{"formula": "Fe-Pt-Ga compound FePtGa₂", "sg": "P4/mmm", "case": "on the lattice of FeNiGa2", "xc": "v2-sregTM", "net magnetic moment μ [μB/atom]": 0.00}
{"formula": "1T-chromium ditelluride", "sg": "P3̄m1", "case": "on the lattice of NbTe2", "xc": "HSE06", "calculated band gap Eg [eV]": 0.00}
{"formula": "Hg3 Mg5 S7 Se1", "sg": "P3m1", "case": "+2% biaxial strain in the (0001) plane", "xc": "r2SCAN", "CBM effective mass [m_0]": 0.18}
{"formula": "Sc-Au-Ga compound Sc₃Au₂Ga₄", "sg": "C2/m", "xc": "r²SCAN-L", "calculated band gap Eg [eV]": 0.00}
{"formula": "Li2 Si1 Sn3 Te6", "sg": "C2/m", "xc": "vdW-DF-cx", "density of states N(E) averaged over approximately EF ± 0.4 eV [states/eV per atom]": 0.374}
{"formula": "C₁₀H₁₀FeN₄O₁₀", "sg": "P1̄", "xc": "r²SCAN+rVV10", "net magnetic moment μ [μB/atom]": 0.11}
{"formula": "Pb₄CdTe₅ (lead cadmium telluride)", "sg": "Immm", "xc": "PET-OMat-S (machine-learned potential)", "remark": "without LO-TO splitting", "highest Γ-point phonon frequency [1/cm]": 111}
{"formula": "Lu₃AlO₆ (lutetium aluminum oxide)", "sg": "Cmc2₁", "case": "+3.6% biaxial strain in the (100) plane", "xc": "HSE06", "calculated min. direct gap [eV]": 5.686, "elastic strain energy [meV atom⁻¹]": 31.86, "average in-plane stress (tensile positive) [GPa]": 10.97}